Calculated properties

GGA-PBEsol run on Cs₂Mg₂SnTe₄ [C2/m] (remark: doubtful) finished: electron effective mass = 0.41 m_e
r²SCAN run on AcHgO₆I [P312] finished: electron effective mass = 0.43 m_e
TASK run on Cs₂AgAuCd₂Se₄ [C2/m] finished: electron effective mass = 0.42 m_e
GGA-PBEsol run on AgInCl₄ [I4̄] finished: electron effective mass = 0.51 m_e
HLE17 run on BeCu2SiTe4 [I-4] finished: electron effective mass = 0.29 m_e
r²SCAN run on CsKMnF₂Cl₄ [I4̄m2] finished: electron effective mass = 1.20 m_e
r²SCAN run on TiSi₄C₅ [P3m1] finished: electron effective mass = 0.48 m_e
GGA-PBEsol run on LiNbTe₂ [P6₃/mmc] finished: electron effective mass = 0.45 m_e
TM run on Zn₄SnGe₃N₈ [P1] finished: electron effective mass = 0.15 m_e
r²SCAN run on PbBe2ZnSe4 [Pm] finished: electron effective mass = 0.49 m_e
LDA run on Mg₂SiGeO₆ [C2/m] finished: electron effective mass = 0.37 m_e
rVV10 run on ScSb₃Se₄Te₂ [Cm] finished: electron effective mass = 0.25 m_e
r²SCAN run on Rb4SeS5 [Cm] finished: electron effective mass = 0.61 m_e
HSE06 run on Ba4Ge2SeS7 [P1] (remark: doubtful) finished: electron effective mass = 0.56 m_e
r²SCAN run on La₃YO₄F₄ [I4mm] (remark: doubtful) finished: electron effective mass = 2.31 m_e
r²SCAN run on BiMoN₃ [Pmc2₁] (remark: doubtful) finished: electron effective mass = 1.07 m_e
GGA-PBEsol run on Cs₂KCo₃Se₆ [C2/m] (remark: doubtful) finished: electron effective mass = 0.30 m_e
HLE16 run on Sr₂YAgTe₄ [P2/m] (remark: doubtful) finished: electron effective mass = 0.61 m_e
SG4 run on LaRhH₆ [R3̄m] finished: electron effective mass = 0.50 m_e
r²SCAN run on Al₄P₂AsSb [R3m] finished: electron effective mass = 0.34 m_e
GLLB-SC run on HgZn₂S₃ [P6₃mc] finished: electron effective mass = 0.15 m_e
mBJ run on NaLi3O2 [Pn-3m] finished: electron effective mass = 0.68 m_e
rVV10 run on ZrHf₂SSe₅ [P3m1] finished: electron effective mass = 0.49 m_e
r2SCAN+D3(BJ) run on K₂AuLiS₂ [C2/m] finished: electron effective mass = 0.68 m_e
r²SCAN run on Cd2BN2Cl [C2/c] finished: electron effective mass = 0.41 m_e
GGA-PBEsol run on Cd₂YAsO₆ [R3] finished: electron effective mass = 0.28 m_e
SCAN run on 2H delafossite cuprous aluminate finished: electron effective mass = 0.71 m_e
OFR2 run on Mg2CdZnSe3S [Amm2] finished: electron effective mass = 0.17 m_e
r2SCAN+D3(BJ) run on Be₂HgZnTe₄ [P3m1] (remark: doubtful) finished: electron effective mass = 0.46 m_e
GGA-PBEsol run on InAl₄Sb₃As₂ [I4̄m2] finished: electron effective mass = 0.10 m_e
HSE06 run on KGaGeSe₃S [P1] finished: electron effective mass = 0.41 m_e
r²SCAN run on Al4SnSiSe2 [I-4] finished: electron effective mass = 0.36 m_e